Simulation summary

gaseous [AlMeCl2]2 was studied in PBE0-D3(BJ), where its Al-C bond distance, center to ligand equals 1.925 angstrom, its shortest Al–Cl bond distance between the central atom and a ligand equals 2.099 angstrom, its longest Al-Cl bond length, centre to ligand equals 2.289 angstrom, its intrinsic atomic orbital (IAO) charge of the central Al atom equals 0.99 e, its QTAIM charge on the central Al equals 2.37 e and its separation of the two central atoms equals 3.208 angstrom. Within ωB97X-D3(BJ), the transition state of the gas-phase reaction Al(CH3)3 + SiH3NHSiH3 → Al(N(SiH3)2)(CH3)2 + CH4 (singlet path; second reactant: a molecular model of an imide bridge; surface modeled: silicon nitride) is found to have a breaking Al–C bond length of 2.13 angstrom, a Mayer bond order (MBO) of the Al–C bond being broken of 0.67, a breaking H–N bond length of 1.28 angstrom, a Mayer bond order (MBO) of the H–N bond being broken of 0.38, an Al-N distance (forming bond) of 1.97 angstrom and an Al–N Mayer bond order (forming bond) of 0.51. gaseous Al(vinyl)Cl2⁺ (doublet, cation of: dichloro(vinyl)aluminium) was studied in ωB97X-D3(BJ), where its central atom–ligand distance d(Al–C) equals 2.060 angstrom, its central atom–ligand distance d(Al–Cl) equals 2.029 angstrom, its smallest ∠(C–Al–Cl) equals 110 °, its θ_max(C–Al–Cl) equals 113 ° and its Cl–Al–Cl interatomic angle equals 137 °. Within ωB97X-D3(BJ), the gas-phase silylation TS for Al(CH3)2Cl + SiHCl3 → Al(SiCl3)(CH3)Cl + CH4 (singlet path) is found to have a breaking Al–C bond length of 2.08 angstrom, a Mayer bond order (MBO) of the Al–C bond being broken of 0.71, a breaking H–Si bond length of 1.84 angstrom, a Mayer bond order (MBO) of the H–Si bond being broken of 0.40, an Al-Si distance (forming bond) of 2.64 angstrom and an Al–Si Mayer bond order (forming bond) of 0.36. Within ωB97X-D3(BJ), an intermediate species in the vapor-phase ligand exchange of Rh(CH2CHCH2)3 with AlH(CH3)2 producing RhH(CH2CHCH2)2 and Al(CH2CHCH2)(CH3)2 (singlet, with both the old and the new bonds) is found to have a d(Al–C) for the bond formed by the reaction of 2.02 angstrom and an Al-C Mayer bond order (bond formed by the reaction) of 0.91. Within ωB97X-D3(BJ), the gas-phase reaction Al(CH3CH(CH3)O)(CH3)2 + Si(NH2)4 → Al(CH3CH(CH3)O)(CH3)(NH2) + Si(CH3)(NH2)3 (second reactant: a molecular model of an amino group; surface modeled: silicon nitride) is found to have a length of the reacting Al–C bond in the first reactant of 1.95 angstrom, a Mayer bond order of the reacting Al-C bond in the first reactant of 1.08, a Hirshfeld partial charge on the Al atom of the first reactant of 0.61 e, a separation between the Si and N atoms of the second reactant's reacting bond of 1.72 angstrom, a BO_Mayer(Si–N) of the reacting bond in reactant 2 of 1.18 and a Hirshfeld charge on Si in the second reactant of 0.46 e. the product complex of the gas-phase ligand exchange Ti(CH3)Cl3 + AlH3 → TiHCl3 + AlH2(CH3) (singlet) was studied in ωB97X-D3(BJ), where its d(Al–C) for the bond formed by the reaction equals 1.94 angstrom and its Al-C Mayer bond order (bond formed by the reaction) equals 1.11. Within ωB97X-D3(BJ), the gas-phase insertion Al(CH3CH(CH3)O)(CH3)2 + SiCl2 → Al(CH3CH(CH3)O)(SiCl2CH3)(CH3) is found to have an Al–C distance in the product (broken bond) of 3.76 angstrom, an Al–C Mayer bond order in the product (broken bond) of 0.00, a length of the newly formed Al–Si bond in the product of 2.44 angstrom, a Mayer bond order of the new Al-Si bond in the product of 0.82, a length of the newly formed Si–C bond in the product of 1.86 angstrom and a Mayer bond order of the new Si-C bond in the product of 1.16.